Computed values

Ge1 O3 Ti1 (space group R-3, rhombohedral) by r2SCAN+U+rVV10 → computed Eg (direct) 1.66 eV
Cu1 Ir2 Mg6 (space group P-3m1, trigonal) by r²SCAN → main component Vzz of the EFG tensor at Cu 1.11 ×10²¹ V/m², copper electric field gradient (EFG) asymmetry parameter 0.00, modulus of the copper nuclear quadrupole coupling e²Qq/h 5.91 MHz, highest nuclear quadrupole resonance frequency of copper 2.96 MHz
F7 Mn2 (space group C2/m, monoclinic) by HSE06 → computed Eg (direct) 2.11 eV
La1 Pt4 Sn1 (space group F-43m, cubic) by r²SCAN → main component Vzz of the EFG tensor at La 0.00 ×10²¹ V/m², main component Vzz of the EFG tensor at Sn 0.00 ×10²¹ V/m²